GaAlGeSiAs2 (P6_3mc) | r2SCAN+rVV10, without spin-orbit coupling, over all directions | electron effective mass: 0.34 m_e
hafnium tin sulfide (HfSn2S4) (Pnma), carriers: electrons | HSE06 with spin-orbit coupling where it matters, over all directions | electron effective mass: 0.69 m_e
CuSiPS (R3m) | HSE06 with spin-orbit coupling where it matters, over all directions | electron effective mass: 0.34 m_e
monoclinic NaSbS2 (C2/c) | r2SCAN+rVV10 | electron effective mass: 0.38 m_e
GeSi11C12 (P-4m2), carriers: electrons | HSE06 with spin-orbit coupling where it matters, over all directions | electron effective mass: 0.33 m_e
ZnGaPS (R3m) | HSE06 with spin-orbit coupling where it matters, over all directions | electron effective mass: 0.39 m_e
nickel hafnium selenide (NiHf3Se6) (P6_3cm) | r2SCAN+rVV10, without spin-orbit coupling, over all directions | electron effective mass: 0.77 m_e
Cu2ZnGaSi2P3S3 (P3_1) | HSE06 with spin-orbit coupling where it matters, over all directions | electron effective mass: 0.34 m_e